Computed values

| Compound | Space group | System | Theory | Median mean free path (MFP) of heat-conducting phonons [nm] | Median speed of heat-carrying phonons [km s⁻¹] | Median relaxation time of heat-carrying phonons [ps] |
|---|---|---|---|---|---|---|
| trigonal Al₂CaO₈Si₂ | P3̄c1 | at 300 K | DFT (r2SCAN) | 26 | 3.5 | 8.0 |
| monoclinic SbSe₃Y | P2₁/m | at 300 K | r2SCAN+rVV10 | 42 | 1.8 | 20 |